Formula & Space group & System & Theory & Remark & Result \\
\hline
CCHCHCHCCHCHC adsorbed on Rh(111) precovered with 4.0 N per nm² & - & 1.01 nm² cell & rev-vdW-DF2 & this method missed its lab check on clean surfaces; the layer rearranges into a higher form than its reference, and a lower one may exist & ΔEf [CH4(g)/H2(g) reference] 8.40 eV; ΔE_ads relative to the clean surface (positive = weaker adsorption) 1.00 eV \\
amorphous-phase Ga2O3 & - & Ga atom (neighbours O at 1.86, 1.87, 1.97 and 2.01 Å; H at 1.69 Å; nearest metal Ga at 2.94 Å; 1.69 Å from the defect) at an O vacancy holding one H (charge 0; as H on metal; the missing O was bonded to 3 Ga; nearest metals Ga at 1.6 Å, Ga at 2.0 Å, Ga at 2.1 Å, Ga at 3.3 Å and Ga at 3.4 Å) & LAK on r2SCAN geometries & a learned potential made the glass; this form is never the stable one in HSE06 & s-orbital spin population in the atom's PAW sphere 0.039 electrons; p-electron spin moment of the atom within its PAW sphere 0.044 electrons; d contribution to the atomic spin moment inside the PAW sphere 0.007 electrons \\
methyl-functionalized amorphous SiO2 (model of SiOCH) with 2.8 Si-CH3/nm² and 1.4 OH/nm² & - & reaction O-H* + MoOF4 → O-MoF4(OH)*, 1.45 nm² supercell, gas pressure 10 Pa & transition-state theory on rev-vdW-DF2//r2SCAN+rVV10 & this method missed its lab check on sticking probabilities; a higher saddle may lie on the way; an unconfirmed saddle; one patch of a glass that a learned potential made; the slab may have a lower form; with estimated vibrations & log10[k(250 °C)/s⁻¹] for the adsorbed precursor state reacting 0.4 \\
single gas-phase pair of neutral S and Cu atoms & - & lowest-lying state found, central collision (b = 0), energy in the centre-of-mass frame & scalar-relativistic LDA & not checked against measurements & distance of closest approach at 1000 eV 0.4794 Å; distance of closest approach at 3000 eV 0.3214 Å \\
reaction Ru(acac)2(CO)2(g) + chd(g) → Ru(s) + cyclo[CH2CH2CH2CH2CHCH](g) + 3 C2H4(g) + 6 CO(g) & - & acac: acetylacetonate, chd: 1,3-cyclohexadiene & optB88-vdW//rev-vdW-DF2 & this method missed its lab check, putting depositions too far uphill & reaction energy from total electronic energies 7.66 eV; reaction Gibbs energy at 200 °C with all gaseous species at partial pressures of 1 bar 1.08 eV; reaction Gibbs energy at 300 °C with all gaseous species at partial pressures of 1 bar -0.15 eV; reaction Gibbs energy at 400 °C with all gaseous species at partial pressures of 1 bar -1.37 eV \\
4H-SiC(0001), with one OH on each top Si atom & - & ordered monolayer of the silanetriol C8H20O3Si (O-H* + R-Si(OH)3 → O-Si(OH)2R* + H2O, R = octyl), surface density 3.49 molecules per nm², 2 in each cell & rev-vdW-DF2 & this kind of calculation missed its lab check; on the hexagonally stacked one of this polytype's two terraces; such changes were mostly too negative; the silanes aren't cross-linked & ΔΦ (vacuum level shift, no band bending) 0.47 eV \\
added gallium atom in borosilicate glass with B:Si = 4:15 & - & charge state +3, averaged over the lowest-energy site in each cell & r²SCAN & this method missed its lab check; the glass is a bond-switching model & first-neighbour distance of the Ga atom 1.90 Å \\
a-InGaZnO4 at a low density of 5.53 g/cm³ & - & Ga atom (with a share of the trapped electrons; neighbours O at 1.86, 1.91 and 1.91 Å; nearest metal Zn at 2.49 Å; 1.87 Å from the defect) at an O vacancy (charge 0; the missing O was bonded to 1 Ga and 2 Zn; nearest metals Zn at 1.7 Å, Ga at 1.9 Å, Zn at 2.5 Å, Zn at 3.3 Å and Ga at 3.8 Å) & r²SCAN & such values missed their lab check; a learned potential made the glass; it may ionize in a larger cell & C_Q(⁷¹Ga) -14.7 MHz; quadrupolar asymmetry parameter ηQ 0.41 \\
diamond-cubic germanium & Fd-3m & Co(Ge), spin magnetic moments of 2 and 3 μB in charge states -1 and -2, respectively & HISS & this level is far from its measurements; such values missed their lab check & vertical photoluminescence energy for electron capture at charge -1 0.64 eV; E_opt (vertical), electron photoionization to the conduction band from charge -2 0.76 eV; vertical emission energy for recombination of a valence band hole with the defect in charge state -2 0.30 eV; vertical optical transition energy for hole ionization at q = -1 0.42 eV \\
amorphous In-Ga-Zn oxide (In:Ga:Zn = 3:1:1) & - & In atom (neighbours O at 2.10, 2.11, 2.20 and 2.21 Å; H at 1.82 Å; nearest metal In at 3.24 Å; 1.82 Å from the defect) at an O vacancy holding one H (charge +1; as H on metal; the missing O was bonded to 1 In and 3 Zn; nearest metals Zn at 2.0 Å, Zn at 2.1 Å, Zn at 2.4 Å, In at 2.5 Å and In at 3.0 Å) & r²SCAN & not checked against measurements; a learned potential made the glass; without the cell's charged background, about 0.2 eV higher per unit of positive charge; with the core hole its sign may differ & initial-state In 1s core-level binding energy shift relative to the In average in the defect-free film 0.44 eV; initial-state In 1s core-level shift (CLS) from the same atom's binding energy in the pristine structure 0.35 eV \\
tantalum & P42/mnm & Co(Ta), most favorable crystallographically distinct site & r²SCAN & - & Bader charge on Co -1.08 e; local magnetic moment on Co 1.05 μ_B; relaxation volume -9.1 Å3; shortest Co-Ta interatomic distance 2.59 Å \\
bare RuAl(110) & - & C atom (bonded to N and 2 C; C-N 1.35 Å, C-C 1.41 to 1.43 Å) of intact adsorbed benzotriazole, coverage 1.00 per nm² & RPBE ΔSCF on r2SCAN+rVV10 geometries & its lab check passed, but had no case like this & C 1s core-electron binding energy (CEBE) from EF on a scale anchored to one measured line 285.38 eV \\
Y3Cu4Ge4 & Immm & r2SCAN structure, axes a < b < c & HSE06 + Boltzmann transport with a constant mean free path & the same calculation in r2SCAN missed its lab check; so anisotropic that a polycrystal's value can lie far from the mean & apparent carrier concentration from the magnitude of the mean Hall coefficient at 295 K 0.702 ×10²² cm⁻³; μH/λ at 295 K (mean free path λ in nm) 2.92 cm2/V·s \\
bond-breaking step that turns adsorbed HCO into adsorbed CO plus hydrogen adatom on Co/Si-terminated CoSi(100) & - & - & r2SCAN+rVV10//rev-vdW-DF2 & not checked against measurements; the slab's lower magnetic state isn't used & reaction energy at infinite separation of the adsorbed species -0.82 eV \\
a Ge dangling bond (backed by two Ge and one O) near the interface of SiO2 on Ge(001) & - & 0.6 Å into the Ge from interface 1, total charge 0, reaction: Ge• + H2 → Ge-H + H & HSE06 & one path at one site in one model; the released atom ends up bonded, not free; not checked against measurements & activation barrier in the forward direction 0.87 eV \\
diamond cubic silicon & Fd-3m & (Al(Si) + C(Si)) complex, ground-state structure at each charge state q & r²SCAN & - & ΔV_rel (q = -1, EF = EV) -20.4 Å3; relaxation volume ΔV_rel of the -1 charge state, Fermi energy at the conduction band edge -17.5 Å3; gradient of formation energy against tensile biaxial strain, (001) plane, charge -1, p-type limit (EF at VBM) 156 meV/%; dE_f/dε for uniaxial stress ∥ [110] (ε > 0 in tension, q = -1, EF = E_VBM, min. over orientations) 69 meV/%; max. dE_f/dε over orientations (uniaxial stress ∥ [110], tensile ε > 0, q = -1, EF = E_VBM) 77 meV/% \\